With r²SCAN shifted to the HSE06 gap, we obtain for orthorhombic CuAuS (Cmcm) a refractive index at 589 nm (along a) of 2.98, a refractive index at 589 nm (along b) of 3.91 and a refractive index at 589 nm (along c) of 3.58. With r²SCAN+rVV10 shifted to the HSE06 gap, we obtain for SrMgSe2 (R-3m) a refractive index at 589 nm (across c) of 2.45 and a refractive index at 589 nm (along c) of 2.48. Calculations on TlH2SCl (Pmma) with r²SCAN shifted to the HSE06 gap with spin–orbit coupling yield a refractive index at 589 nm (along a) of 2.05, a refractive index at 589 nm (along b) of 2.04 and a refractive index at 589 nm (along c) of 1.97. With r²SCAN shifted to the HSE06 gap, we obtain for monoclinic Al4TiO8 (C2/m) a refractive index at 589 nm (at 12° from a) of 1.79, a refractive index at 589 nm (along b) of 1.87 and a refractive index at 589 nm (at 46° from c) of 1.90. Calculations on monoclinic NaCa2PuTe4 (P2/m) with r²SCAN+rVV10 shifted to the HSE06 gap yield a refractive index at 589 nm (at 52° from a) of 2.62, a refractive index at 589 nm (at 33° from c) of 2.77 and a refractive index at 589 nm (along b) of 2.77. With r²SCAN+rVV10 shifted to the HSE06 gap, we obtain for rhombohedral K5AgBi2 (R-3m) a refractive index at 589 nm (across c) of 2.82 and a refractive index at 589 nm (along c) of 4.86. With r²SCAN shifted to the HSE06 gap, we obtain for LiAg2InCl6 (R3) a refractive index at 589 nm (across c) of 1.93 and a refractive index at 589 nm (along c) of 1.89. With r²SCAN shifted to the HSE06 gap, we obtain for BaGeReO6 (P312) a refractive index at 589 nm (across c) of 2.50 and a refractive index at 589 nm (along c) of 2.06.